zinc-blende GeSi in F-43m, Au on Si's site, ordered model, charge +1, no free-carrier scattering, 1e20 defects/cm³
functional: r²SCAN + T-matrix and Boltzmann transport
remark: this method missed its lab check on dopants that give free carriers; rough, as its electronic state depends on the k-points; the real, disordered material conducts heat much less well; sensitive to a small gap between the defect's levels
average defect scattering rate of 0.5 THz phonons from the force-constant difference alone: 2.0 ns⁻¹
average defect scattering rate of 1 THz phonons from the force-constant difference alone: 280 ns⁻¹
average defect scattering rate of 1.5 THz phonons from the force-constant difference alone: 170 ns⁻¹
average defect scattering rate of 2 THz phonons from the force-constant difference alone: 61 ns⁻¹
average defect scattering rate of 3 THz phonons from the force-constant difference alone: 110 ns⁻¹
average defect scattering rate of 4 THz phonons from the force-constant difference alone: 98 ns⁻¹

hydroxylated α-Al2O3(0001), with 15.3 bridging OH per nm², reaction O-Al(OiPr)2* + H2O → O-Al(OH)(OiPr)* + iPrOH (co-reactant's ligand exchange; following O-H* + Al(OiPr)3 → O-Al(OiPr)2* + iPrOH; the grafted Al is bonded to one O and two OH of the surface), 1.37 nm² cell
functional: rev-vdW-DF2//r²SCAN+rVV10
remark: not checked against measurements
E_ads before reaction (negative = bound): -0.65 eV
reaction energy from separated reactants to separated products: 0.12 eV
reaction energy for the lowest-energy site found, between separated reactants and separated products: 0.04 eV
energy of the adsorbed products relative to the separated reactants, before desorption: -0.33 eV
energy needed to release the adsorbed product into the gas phase: 0.46 eV

the reactant complex of the gas-phase oxidative addition IrCl3 + CH3OH → IrH(CH3O)Cl3, triplet
functional: ωB97M-V//ωB97X-D3(BJ)
remark: not checked against measurements; strong spin-orbit coupling is left out
ΔH_298 with respect to the isolated reactants: -132.1 kJ/mol

β-Ga2O3, Ca_Ga-V_Ga complex, 4-fold O-coordinated Ga site (mean distance 1.84 Å) and 6-fold O-coordinated Ga site (mean distance 2.00 Å), total magnetic moment 0 μB for q = -2 and 1 μB for q = -3, metastable configuration for q = -2
functional: r²SCAN
remark: one charge is never the lowest (negative U); may be a broken-symmetry spin state; the pair isn't bound at some charges; an unsure charge correction; from an extrapolated curve; such values missed their lab check
Franck–Condon relaxation energy in charge state -2 after a vertical transition from charge state -3: 0.55 eV
Huang–Rhys factor S for relaxation in charge state -2 from the geometry of charge state -3: 13

Si at the Σ5 (210)[001] symmetric tilt grain boundary in fcc Al, Al-site substitution, solute areal density 2.8 nm⁻²
functional: r²SCAN
minimum Si-Al distance: 2.47 angstrom
solute-induced expansion normal to the boundary (relative to the clean boundary): -0.11 angstrom

a-InGaZnO (In:Ga:Zn = 2:1:3), Zn atom (bonded to 4 O; 3.63 Å from the defect) at interstitial H (charge -1; as H on metal; nearest metals Zn at 1.7 Å, Zn at 1.7 Å, Zn at 2.5 Å, Zn at 2.7 Å and In at 3.0 Å)
functional: r²SCAN
remark: such values missed their lab check; a learned potential made the glass; usually not the lowest form at this charge; includes a lasting rearrangement of the glass
electric quadrupole interaction constant C_Q(⁶⁷Zn): -12.4 MHz
EFG asymmetry parameter η: 0.62

orthorhombic-phase Hf0.5Zr0.5O2 with TiN(111) top and bottom electrodes and 5.6 O atoms added per nm², O atom (bonded to 1 Si at 1.86 Å, 2 Hf at 2.19 to 2.43 Å and 2 Ti at 2.42 to 2.43 Å; bonded to the added Si; 1.3 Å outside the electrode's outer plane that the polarization points towards) at Si on Ti's site (in the electrode's outer plane that the polarization points towards) in a stack
functional: r²SCAN ΔSCF
remark: atoms' shifts narrowly missed their lab check; one small model of the interface; the oxide has a head-to-head domain wall; the oxide's binding energies are probably too high
O 1s XPS peak position in binding energy (E_F = 0, calibrated to one measured peak): 532.23 eV

non-crystalline Ga-Zn oxide of metal composition Ga:Zn = 1:2, Zn atom (bonded to 4 O at 1.94 to 2.12 Å), defect-free, melt-quenched sample 3
functional: LAK on r²SCAN geometries
remark: such values missed their lab check; a learned potential made the glass
electric quadrupole interaction constant C_Q(⁶⁷Zn): 13.3 MHz

AlN(10-10), with one F on each top Al and one H on each top N, etch step *AlF + *N + HF(g) + H2O(g) → *AlF-F + *N-H + H2O(g), where F is shared with Al (HF splitting its H-F bond over AlF and N, with H2O as the proton's relay), 0.93 nm² cell
functional: HSE06-D3(BJ)//r²SCAN+rVV10
remark: not checked against measurements
E_coads (both molecules before reaction, negative when bound): -1.12 eV
reaction energy from separated reactants to separated products: 1.62 eV
net energy change from separated reactants to separated products at the best site located: 0.22 eV
reaction energy before product desorption (relative to isolated reactants): 1.00 eV

OH-terminated m-HfO2(-111) (terminal OH: 2.3 nm⁻², bridging OH: 2.3 nm⁻²), surface Hf atom (bonded to 6 O, and to O of the adsorbate; 1.8 Å below the adsorbate-free surface's top heavy atom) beside intact adsorbed tBuOH, θ = 0.76 nm⁻²
functional: r²SCAN ΔSCF on r²SCAN+rVV10 geometries
remark: its lab check passed, but had no case like this; its calibration, in a metal, may not carry over; less sure for a transition metal in a compound
BE(Hf 4f7/2) relative to E_vac of the surface prior to adsorption (single-line experimental calibration): 21.57 eV

otherwise clean Si(001)-2×1, reaction SnCl3* → SnCl2* + Cl* (decomposition of an adsorbed fragment; the group's Cl moves to a surface Si atom that is three or more bonds from its site, and its Sn atom bonds to a surface Si atom that is three or more bonds from its site) at the two atoms of one dimer (Si-SnCl3 and Si-Cl), 2.36 nm² cell
functional: HSE06-D3(BJ)//r²SCAN+rVV10
remark: r2SCAN+rVV10 missed its lab check on barriers; a higher saddle may lie on the way; may be too high, as neighbouring dimers tilt alike at a saddle; the saddle covers only a later part of the step; the saddle covers only part of the step; the surface rearranged as it relaxed
barrier for the reverse reaction: -0.07 eV

(Y + Mo)-doped rutile TiO2 (16-f.u. cell, Ti sites substituted with 2 Y and 1 Mo), most stable configuration found, fully relaxed cell, P1 symmetry, parent rutile axes a ≤ b, monodomain response at 0 K and fixed strain
functional: LDA
remark: the same calculation in r2SCAN+rVV10 missed its lab check; the rutile cell is partly reconstructed; the rutile cell can't hold a distortion that may lower it; the cell is polar, so this may be a frozen ferroelectric's response; undoped rutile TiO2 comes out much too soft
Tr(ε_static)/3: 152
static dielectric tensor component ε_aa: 115
b-axis static k value: 119
c-axis static dielectric constant: 221

bare Re(0001), ordered monolayer of the carboxylic acid C9H18O2 (R-COOH → RCOO* + ½ H2, R = octyl)
functional: BEEF-vdW on rev-vdW-DF2 geometries
remark: not checked against measurements; a small difference, which magnifies errors
reaction energy ΔE_r per molecule inserted into the monolayer (from 3.81 to 4.36 molecules/nm², negative if downhill): -2.0 eV
reaction energy ΔE_r per molecule inserted into the monolayer (from 4.36 to 5.08 molecules/nm², negative if downhill): -1.5 eV

cubic Y2O3 in Ia-3, N_O center, N↑ − N↓ equivalent to 1 μB at q = +4 and 2 μB at q = +3, higher-lying local minimum at q = +3
functional: HSE06
remark: it has rearranged away from the named sites; one charge is never the lowest (negative U)
charge-state transition level (4+/3+) referenced to the VBM: 2.88 eV
charge-state transition level (4+/3+) under the CBM: 2.77 eV

non-crystalline In-Zn oxide of metal composition In:Zn = 1:2, defect-free, melt-quenched sample 4
functional: LAK ΔSCF on r²SCAN geometries
remark: such values missed their lab check; a learned potential made the glass
mean O 1s − In 3d core-level binding energy difference minus that of crystalline In2O3: -0.09 eV
mean O 1s − Zn 2p core-level binding energy difference minus that of crystalline ZnO: -0.44 eV

single B adatom on the W(211) surface
functional: r²SCAN+rVV10
remark: this method missed its lab check on barriers; the program warned about an electronic state; the slab's magnetism may be an artefact
activation energy for adatom hopping along the easiest direction: 1.003 eV